First-principles data

Q: What does DSH give for a bromine atom occupying an oxygen lattice site in cubic BaZrO3 (space group Pm-3m) (1 out of 24) (remark: doubtful)?
A: The net spin moment of the cell is 1 μB.

Q: What does hybrid DFT (HSE06) give for a strontium atom occupying a potassium lattice site in KLaO2 (space group P63/mmc) (1 out of 8) (remark: doubtful)?
A: The net spin moment of the cell is 0.000 μB and the largest spin moment on one atom is 0.000 μB.

Task: estimate the MS2 result for Ga substituting for Si in Al2SiO5 (space group Pnnm) (1 in 4).
Answer: net spin moment of the cell 1 μB and largest spin moment on one atom 0.513 μB

Q: What does hybrid DFT (HSE06) give for a hafnium atom occupying a gadolinium lattice site in pyrochlore Gd2Sn2O7 (1 out of 8) (remark: doubtful)?
A: The net spin moment of the cell is 49 μB and the largest spin moment on one atom is 6.857 μB.

Q: What does hybrid DFT (HSE06) give for the neutral boron interstitial in CoNiInSb (space group Pmma) (32-site supercell) (remark: doubtful)?
A: The net spin moment of the cell is 11.09 μB.

Q: What does rVV10 give for a tantalum atom occupying a tin lattice site (3-fold site) in Sn3O4 (space group P21/c) (1 out of 12) (remark: doubtful: the cell isn't fully relaxed)?
A: The net spin moment of the cell is 1 μB and the largest spin moment on one atom is 0.121 μB.

Task: estimate the DFT (r2SCAN) result for a neutral Pu-on-Sr antisite in SrPuO4 (space group R-3m) (24-atom cell).
Answer: net spin moment of the cell 14 μB and largest spin moment on one atom 3.420 μB

Task: estimate the AM05 result for a neutral mercury vacancy in KNaHg2Br6 (space group R-3) (40-site supercell).
Answer: net spin moment of the cell 2 μB and largest spin moment on one atom 0.114 μB

Q: What does hybrid DFT (HSE06) give for a palladium atom occupying a copper lattice site in Ba3Sc2Cu2O5S2 (space group I4/mmm) (1 out of 4) (remark: doubtful)?
A: The net spin moment of the cell is 0.000 μB and the largest spin moment on one atom is 0.000 μB.

Task: estimate the DFT (r2SCAN) result for a vanadium atom occupying a tungsten lattice site (next to 6 Se) in W3MoSe3Te5 (space group P3m1) (1 out of 9) (remark: doubtful).
Answer: net spin moment of the cell 0.239 μB and largest spin moment on one atom 0.420 μB

Task: estimate the BEEF-vdW result for a neutral O vacancy (3-fold site) in NiBi2PtO6 (space group R3) (30-atom cell).
Answer: net spin moment of the cell 5.998 μB and largest spin moment on one atom 1.484 μB

Task: estimate the DFT (r2SCAN) result for a neutral silver antisite on the antimony site in RbNaAgSb (space group P21/m) (32-site supercell) (remark: doubtful).
Answer: net spin moment of the cell 0.222 μB and largest spin moment on one atom 0.008 μB